{"formula": "Br2I4Mg2Mn", "sg": "C2/m", "xc": "r2SCAN+rVV10", "CBM effective mass [m₀]": 1.41}